Crystal  Case  Theory  Remark  Result
P-doped silica glass (PSG, atomic P/Si = 1/8, Si32P4O74 supercell)  reaction P=O + H2 → P(H)-OH of one molecule with one P=O bond, at one 1.45 Å bond picked for a low product, with the attacked P bonded to 4 O, and the double bond's O to 1 P, in the product  r2SCAN+rVV10  the glass is a bond-switching model  q_Bader(attacked P) 3.54 e; Bader atomic charge of O in the double bond -1.42 e; Bader charge q of the attacking H from the incoming molecule -0.50 e; Bader charge of the transferred hydrogen 0.68 e
borophosphosilicate glass with three B and two P to 14 Si (modelled as Si28B6P4O75)  reaction P-O + H2S → P-SH + H-O of one molecule with one P-O bond, at one 1.58 Å bond picked for a low transition state, with the attacked P bonded to 4 O, and the leaving O to 1 P and 1 Si at an angle of 131° to the bond, with the molecule beside it, before it reacts  r2SCAN+rVV10  the glass is a bond-switching model  q_Bader(attacked P) 3.77 e; net Bader charge on the departing O -1.60 e; QTAIM charge of the molecule's S atom 0.09 e; Bader charge of the transferred hydrogen -0.01 e